Simulation summary

According to DFT-r2SCAN, Yb₂PtGe₆ (space group Amm2) has a permittivity at 633 nm (ε1) of -4.6 and a permittivity at 633 nm (ε2) of 18.
According to DFT-HSE06, In₂BrCl (space group Amm2) has a theoretical least direct gap of 1.69 eV and a theoretical band gap with spin-orbit coupling of 1.23 eV.
According to r2SCAN+rVV10, KCaInCl₄ (space group I4mm) has a distance to the next valence band of 0.97 eV.
At the DFT-r2SCAN level, Yb₇Co₄InGe₁₂ (space group P4/m) shows a mean Bader charge (Yb) of 1.39 e, a mean Bader charge (Co) of -0.45 e, a mean Bader charge (In) of -0.52 e and a mean Bader charge (Ge) of -0.61 e.
According to r2SCAN+rVV10, Rb₂S₅ (space group P2₁2₁2₁) has an elastic constant (C11) of 28.0 GPa, an elastic constant (C12) of 10.0 GPa, an elastic constant (C13) of 9.8 GPa, an elastic constant (C22) of 36.3 GPa, an elastic constant (C23) of 9.2 GPa and an elastic constant (C33) of 26.1 GPa.
At the DFT-r2SCAN level, Ag9ZnGa2 (space group P4/mmm) shows an interband ε2 (0.5 eV) of 79, an interband ε2 (0.75 eV) of 44, an interband ε2 (1 eV) of 27, an interband ε2 (1.25 eV) of 19, an interband ε2 (1.5 eV) of 10 and an interband ε2 (2 eV) of 5.8.
According to r2SCAN+U, CuV₅O₁₂ (space group C2) has a hole mass (at 3° from a) of 15 m_e, a hole mass (along b) of 19 m_e and a hole mass (at 3° from the normal to the ab plane) of 40 m_e.
According to r2SCAN+rVV10, Ag₂GeTe₃ (space group Imm2) has a formation energy of -0.04 eV per atom.